DFT results

Formula	Symmetry	Functional	Elastic tensor component C44 [GPa]	Poisson's ratio νH in the Hill approximation	Polycrystalline longitudinal sound velocity [km/s]	Aggregate shear-wave velocity VS [km/s]	Elastic Debye temperature θD [K]
Al4CuTi	P3m1, no. 156	EAM (force field)	26.20	0.334	5.566	2.778	367.1